At the rVV10 level, C14H12N2Se4 in P-1 shows a D(E) averaged from about 0.4 eV below to about 0.4 eV above E_F of 0.107 states/eV per atom.